Computed values

hexagonal La2O3, Ge-F pair (Ge_La–F_O), charge 0, on the O site with 4 La at 2.37 to 2.45 Å, atom: O with 1 Ge at 2.06 Å and 5 La at 2.63 to 2.90 Å, 2.1 Å from the defect / PBEsol ΔSCF on r2SCAN geometries (remark: such values missed their lab check) / O 1s XPS chemical shift vs. the equivalent site in the defect-free crystal 0.57 eV / O 1s core-level shift with respect to the site-averaged pristine bulk value 0.31 eV
orthorhombic Hf0.5Zr0.5O2(100) on amorphous SiO2, O atom (bonded to 1 Si at 1.58 Å and 1 Hf at 2.07 Å with an angle of 97°; 4.7 Å from the defect's centre; 0.5 Å into the amorphous SiO2 from the interface) at an O vacancy (charge 0; 3.0 Å into the orthorhombic Hf0.5Zr0.5O2 from the interface) in a stack / r2SCAN ΔSCF on HSE06 geometries (remark: atoms' shifts narrowly missed their lab check; one small model of the interface; the alloy is an ordered stand-in) / ΔE_B(O 1s) relative to the same atom in the defect-free system 0.00 eV
amorphous oxide with a metal composition of In:Ga:Zn = 1:3:2, O atom (neighbours Ga at 1.83 Å (which has 4 O), Ga at 1.89 Å (4 O), Zn at 2.18 Å (5 O), In at 2.50 Å (6 O); 3.86 Å from the defect) at an O vacancy (charge +2; the missing O was bonded to 3 Ga; nearest metals Ga at 1.9 Å, Ga at 2.1 Å, Ga at 2.4 Å, Ga at 3.3 Å and Ga at 3.3 Å) / HSE06 ΔSCF on r2SCAN geometries (remark: not checked against measurements; a learned potential made the glass; includes a lasting rearrangement of the glass; without the cell's charged background, about 0.2 eV higher per unit of positive charge) / O 1s XPS binding energy shift vs. the mean over O atoms in the defect-free film 0.82 eV
Ge-I, O-Ga pair (O_i–Ga_Ge), at the measured lattice, charge -1, atom: O with 2 Ge at 1.79 to 1.81 Å, part of the defect / HSE06 ΔSCF on r2SCAN geometries (remark: such values missed their lab check; one k-point can split like atoms by about 0.3 eV) / O 1s core-level shift with respect to the oxygen interstitial in the 0 charge state -0.32 eV
non-crystalline In2O3, O atom (of a hydroxyl; neighbours In at 2.16 Å (which has 6 O), In at 2.19 Å (5 O), In at 2.63 Å (6 O); H at 0.978 Å; 0.98 Å from the defect) at two interstitial H from a split H2 (charge 0; as one H on metal and a hydroxyl; the metals nearest to either H are In at 1.9 Å, In at 2.1 Å, In at 2.6 Å, In at 2.6 Å and In at 3.1 Å) / r2SCAN ΔSCF (remark: a learned potential made the glass; includes a lasting rearrangement of the glass) / O 1s XPS binding energy shift vs. the mean over O atoms in the defect-free film 1.35 eV
gaseous 2,2,2-trifluoroethanol (CF3CH2OH), O atom (bonded to H and C), free molecule / all-electron r2SCAN ΔSCF on r2SCAN+rVV10 geometries / oxygen 1s core-electron binding energy shift (ΔCEBE) from O bonded to 2 H in gaseous H2O -0.02 eV
1.5% biaxially tensile-strained SiO2/Si(001) stack, O atom (bonded to 2 Si at 1.62 to 1.69 Å with an angle of 154°; 2.2 Å from the defect's centre; 1.9 Å into the Si from the interface) at a Si vacancy (charge -1; spin moment 1 μB; 2.1 Å into the Si from the interface) in a stack / r2SCAN ΔSCF on HSE06 geometries (remark: atoms' shifts narrowly missed their lab check; one small model of the interface; the mean of any spin-split line; atoms move off their sites; includes this model's interface dipole) / O 1s chemical shift from the average binding energy in the bulk-like region of the amorphous SiO2 in the absence of the defect -2.41 eV
Hf0.5Zr0.5O2/SiO2 on Si(001), O atom (bonded to 1 H at 0.97 Å, 1 Si at 1.69 Å and 1 Zr at 2.21 Å; bonded to the added H; 0.6 Å into the amorphous SiO2 from the SiO2/Hf0.5Zr0.5O2 interface nearest the channel's lower face) at interstitial H (charge +1; 1.2 Å into the amorphous SiO2 from the SiO2/Hf0.5Zr0.5O2 interface nearest the channel's lower face) in a stack / HSE06 ΔSCF (remark: atoms' shifts narrowly missed their lab check; one small model of the interface) / ΔE_B(O 1s) relative to the same atom in the defect-free system 3.40 eV
amorphous oxide with a metal composition of In:Ga:Zn = 5:1:6, O atom (of a hydroxyl; neighbours In at 2.12 Å (which has 5 O), In at 2.14 Å (5 O), In at 2.63 Å (6 O); H at 0.991 Å; 0.99 Å from the defect) at interstitial H (charge +1; as a hydroxyl; nearest metals Ga at 2.6 Å, In at 2.7 Å, In at 2.8 Å, In at 2.9 Å and Zn at 3.3 Å) / LAK ΔSCF on r2SCAN geometries (remark: a learned potential made the glass; without the cell's charged background, about 0.2 eV higher per unit of positive charge) / O 1s XPS binding energy shift vs. the mean over O atoms in the defect-free film 1.97 eV
SiO2 on (1-100)-oriented SiC (4H polytype), O atom (bonded to 2 Si at 1.64 Å with an angle of 137°; 3.6 Å from the defect's centre; 4.7 Å into the amorphous SiO2 from the other interface) at interstitial C (charge 0; 5.7 Å into the amorphous SiO2 from the interface) in a stack / r2SCAN ΔSCF on HSE06 geometries (remark: atoms' shifts narrowly missed their lab check; one small model of the interface) / O 1s chemical shift from the average binding energy in the bulk-like region of the amorphous SiO2 in the absence of the defect 0.12 eV
amorphous In-Ga-O with In:Ga = 1:2, O atom (neighbours Ga at 1.88 Å (which has 3 O), Ga at 1.88 Å (4 O), Ga at 1.92 Å (4 O); 2.52 Å from the defect) at an O vacancy holding one H (charge -1; as H on metal; the missing O was bonded to 3 Ga; nearest metals Ga at 1.6 Å, Ga at 2.1 Å, Ga at 2.9 Å, In at 3.1 Å and In at 3.4 Å) / r2SCAN ΔSCF (remark: not checked against measurements; a learned potential made the glass; metals trap two of the electrons, and in HSE06 such forms are almost never as stable as charge +1; includes a lasting rearrangement of the glass; without the cell's charged background, about 0.2 eV higher per unit of positive charge) / O 1s XPS binding energy shift vs. the mean over O atoms in the defect-free film 0.52 eV
cation-terminated In0.5Ga0.5As(001) capped with Al2O3, O atom (bonded to 1 Si at 1.64 Å and 1 Al at 1.91 Å with an angle of 123°; bonded to the added Si; 0.4 Å into the amorphous Al2O3 from the interface) at a Ga dangling bond (backed by two As and one O) with Si in place of the Ga (charge +1; spin moment 1 μB; 0.5 Å into the In0.5Ga0.5As from the interface) in a stack / r2SCAN ΔSCF on HSE06 geometries (remark: atoms' shifts narrowly missed their lab check; one small model of the interface; the alloy is an ordered stand-in; the mean of any spin-split line; the defect has rebonded away from its first site) / O 1s chemical shift from the average binding energy in the bulk-like region of the amorphous Al2O3 in the absence of the defect 0.21 eV
a-HfO2/a-In2O3 stack, O atom (bonded to 1 Al at 1.82 Å and 2 In at 2.09 to 2.28 Å; bonded to the added Al; 3.2 Å into the amorphous In2O3 from the interface) at Al on In's site with added H (charge +3; 4.1 Å into the amorphous In2O3 from the interface) in a stack / r2SCAN ΔSCF on HSE06 geometries (remark: atoms' shifts narrowly missed their lab check; one small model of the interface; includes a wider rearrangement of the stack) / ΔE_B(O 1s) relative to the same atom in the defect-free system 0.99 eV
amorphous oxide with a metal composition of In:Ga:Zn = 5:1:3, O atom (neighbours Ga at 1.81 Å (which has 4 O), In at 2.10 Å (6 O), In at 2.27 Å (5 O); 3.37 Å from the defect) at an O vacancy (charge 0; the missing O was bonded to 4 In; nearest metals In at 1.8 Å, In at 1.9 Å, In at 1.9 Å, In at 3.6 Å and In at 3.7 Å) / HSE06 ΔSCF on r2SCAN geometries (remark: not checked against measurements; a learned potential made the glass) / O 1s XPS binding energy shift vs. the mean over O atoms in the defect-free film -0.42 eV
HfSiO4 (space group I41/amd), P on Si's site, charge -1, atom: O with 1 P at 1.57 Å and 2 Hf at 2.20 to 2.24 Å, 1.6 Å from the defect / r2SCAN ΔSCF (remark: such values missed their lab check) / binding-energy shift of the O 1s photoemission peak from its position in the defect-free material 0.24 eV / initial-state contribution to the O 1s core-level shift relative to the perfect crystal 0.38 eV / final-state contribution to the O 1s core-level shift relative to the perfect crystal -0.14 eV
α-cristobalite SiO2(101) with 4.9 single silanols per nm², O atom (in C13H17O4Zr; bonded to C and O; accepting an H bond from O; one of 2 alike) of the adsorbed product of the step O-Zr(MeCp)2(OMe)* + O3 → O-Zr(MeCp)(OMe)(MeCpO3)* (earlier: Zr(MeCp)2Me(OMe) binds at O-H and loses Me as CH4), coverage 0.61 per nm² / r2SCAN ΔSCF on r2SCAN+rVV10 geometries (remark: not checked against measurements; the product may have lower forms; less sure, as electrons probably drifted into a level that the hole pulls down) / chemical shift ΔE_b of the oxygen 1s binding energy relative to oxygen bonded to oxygen in O3 vapour -2.45 eV / ΔBE_final-state(O 1s) relative to O bonded to O in O3(g) -2.11 eV
amorphous Al2O3 between W(110) electrodes with 6.2 more O per nm², added O atom (bonded to 3 W at 2.06 to 2.17 Å and 1 Al at 2.17 Å; 1.4 Å outside the electrode's outer plane) at interstitial O (1.4 Å outside the electrode's outer plane) in a stack / LAK ΔSCF on r2SCAN geometries (remark: atoms' shifts narrowly missed their lab check; one small model of the interface; the stack has a lower, rebuilt form; the shift's zero is unsure by a few tenths of an eV) / O 1s XPS chemical shift from the mean binding energy 3–5.5 Å from the metal electrode in defect-free amorphous Al2O3 -1.49 eV
amorphous oxide with a metal composition of In:Ga:Zn = 1:1:2, O atom (neighbours Zn at 1.83 Å (which has 3 O), Ga at 1.86 Å (4 O), Ga at 1.91 Å (4 O); 3.4 Å from the defect) at an O vacancy (charge +2; the missing O was bonded to 2 In and 2 Zn; nearest metals Zn at 1.8 Å, In at 2.3 Å, In at 2.3 Å, Zn at 2.8 Å and Ga at 3.3 Å) / r2SCAN ΔSCF (remark: not checked against measurements; a learned potential made the glass; without the cell's charged background, about 0.2 eV higher per unit of positive charge) / O 1s XPS binding energy shift vs. the mean over O atoms in the defect-free film 0.60 eV
amorphous In-Zn oxide (In:Zn = 5:1), O atom (of a hydroxyl; neighbours Zn at 2.04 Å (which has 5 O), In at 2.23 Å (5 O), In at 2.36 Å (6 O); H at 0.992 Å; 0.99 Å from the defect) at interstitial H (charge +1; as a hydroxyl; nearest metals Zn at 2.4 Å, In at 2.6 Å, Zn at 2.7 Å, In at 2.7 Å and In at 2.8 Å) / r2SCAN ΔSCF (remark: a learned potential made the glass; without the cell's charged background, about 0.2 eV higher per unit of positive charge) / O 1s XPS binding energy shift vs. the mean over O atoms in the defect-free film 1.56 eV
amorphous In-Ga-O with In:Ga = 2:1, O atom (of a hydroxyl; neighbours In at 2.13 Å (which has 6 O), In at 2.16 Å (6 O); H at 0.985 Å; 0.98 Å from the defect) at interstitial H (charge +1; as a hydroxyl; nearest metals In at 2.5 Å, In at 2.6 Å, In at 2.7 Å, In at 2.7 Å and Ga at 3.2 Å) / LAK ΔSCF on r2SCAN geometries (remark: a learned potential made the glass; without the cell's charged background, about 0.2 eV higher per unit of positive charge) / O 1s XPS binding energy shift vs. the mean over O atoms in the defect-free film 1.24 eV
amorphous oxide with a metal composition of In:Ga:Zn = 2:1:2, O atom (of those within 4 Å) whose 1s level changes most at an O vacancy holding one H (charge +1) / LAK ΔSCF on r2SCAN geometries (remark: not checked against measurements; a learned potential made the glass; without the cell's charged background, about 0.2 eV higher per unit of positive charge; some sites include a lasting rearrangement of the glass) / average O 1s chemical shift from the mean oxygen binding energy in the defect-free film (21 sites) 0.12 eV / O 1s chemical shift with respect to the average O 1s binding energy in the defect-free film, lowest of 21 sites -0.46 eV / ΔBE(O 1s) relative to the O mean in the defect-free film (max of 21 sites) 0.87 eV
amorphous oxide with a metal composition of In:Ga:Zn = 1:4:1, O atom (of those within 4 Å) whose 1s level changes most at an O vacancy holding one H (charge +1) / HSE06 ΔSCF on r2SCAN geometries (remark: not checked against measurements; a learned potential made the glass; without the cell's charged background, about 0.2 eV higher per unit of positive charge; some sites include a lasting rearrangement of the glass) / average O 1s chemical shift from the mean oxygen binding energy in the defect-free film (24 sites) 0.39 eV / O 1s chemical shift with respect to the average O 1s binding energy in the defect-free film, lowest of 24 sites -0.54 eV / ΔBE(O 1s) relative to the O mean in the defect-free film (max of 24 sites) 1.08 eV / site-averaged oxygen 1s core-electron binding energy shift (ΔCEBE) for the 3 sites bonded to 2 gallium and 1 zinc atoms, relative to the oxygen mean in the defect-free film -0.13 eV / mean O 1s binding energy of the 9 sites bound to 3 Ga minus that of all O atoms in the defect-free film 0.58 eV
HfO2 layer on the (001) surface of silicon, O atom (bonded to 2 Hf at 1.90 to 2.03 Å with an angle of 127°; 4.1 Å from the defect's centre; 2.4 Å into the amorphous HfO2 from the interface) at an O vacancy (charge +1; spin moment 1 μB; 3.2 Å into the amorphous HfO2 from the interface) in a stack / r2SCAN ΔSCF on HSE06 geometries (remark: atoms' shifts narrowly missed their lab check; one small model of the interface; the mean of any spin-split line; not converged with the cell's size) / ΔE_B(O 1s) relative to the same atom in the defect-free system 0.56 eV
amorphous In-Ga-O with In:Ga = 3:1, O atom (of a hydroxyl; neighbours In at 2.16 Å (which has 5 O), In at 2.36 Å (7 O), In at 2.47 Å (6 O); H at 0.979 Å; 0.98 Å from the defect) at interstitial H (charge +1; as a hydroxyl; nearest metals In at 2.7 Å, In at 2.7 Å, In at 2.8 Å, In at 2.9 Å and In at 3.0 Å) / HSE06 ΔSCF on r2SCAN geometries (remark: a learned potential made the glass; includes a lasting rearrangement of the glass; without the cell's charged background, about 0.2 eV higher per unit of positive charge) / O 1s XPS binding energy shift vs. the mean over O atoms in the defect-free film 1.32 eV